DFT results

Formula & Symmetry & Method & Bulk modulus B [GPa] \\
\hline
Zr3Te2 & I4/mmm & r²SCAN+rVV10 & 53 \\